compound & symmetry & method & reflectance (450 nm) [%] & reflectance (550 nm) [%] & reflectance (633 nm) [%] & reflectance (650 nm) [%] \\
\hline
orthorhombic MgIn2GaSn2 & Ibam, No. 72 & r2SCAN meta-GGA & 77 & 77 & 77 & 78 \\
tetragonal Ti2Ni9Zn & P4/mmm, No. 123 & r2SCAN meta-GGA & 65 & 66 & 68 & 68 \\
WGeAs & C2/m & r2SCAN meta-GGA & 47 & 47 & 44 & 44 \\
cubic ThMgIr4 & F-43m, No. 216 & r2SCAN meta-GGA & 56 & 67 & 65 & 65 \\
trigonal HfTi3C2As2 & P3m1, No. 156 & r2SCAN meta-GGA & 45 & 45 & 46 & 46 \\
tetragonal AgGa6 & P4/mmm, No. 123 & r2SCAN meta-GGA & 85 & 84 & 81 & 80 \\
AgSn4Se5 & I4/m & r2SCAN+rVV10 & 58 & 59 & 59 & 57 \\
cubic AgZn4Ga & F-43m, No. 216 & r2SCAN meta-GGA & 80 & 82 & 79 & 79 \\